Simulation summary

We ran r2SCAN with spin–orbit coupling on LiTl2PS4 in Fddd, orthorhombic and found that its valence spin splitting is 0.00 meV, its valence spin splitting coefficient α is 0.00 eV Å, its conduction spin splitting is 0.00 meV and its conduction spin splitting coefficient α is 0.00 eV Å.
We ran r2SCAN with spin–orbit coupling on krieselite (Al2GeO4F2) and found that its valence spin splitting is 0.00 meV, its valence spin splitting coefficient α is 0.00 eV Å, its conduction spin splitting is 0.00 meV and its conduction spin splitting coefficient α is 0.00 eV Å.
We ran r2SCAN with spin–orbit coupling on La2TiN3H in Immm and found that its valence spin splitting is 0.00 meV, its valence spin splitting coefficient α is 0.00 eV Å, its conduction spin splitting is 0.00 meV and its conduction spin splitting coefficient α is 0.00 eV Å.
We ran r2SCAN with spin–orbit coupling on lithium lead tin chloride (Li2PbSnCl8) in P-1, triclinic and found that its valence spin splitting is 0.00 meV, its valence spin splitting coefficient α is 0.00 eV Å, its conduction spin splitting is 0.00 meV and its conduction spin splitting coefficient α is 0.00 eV Å.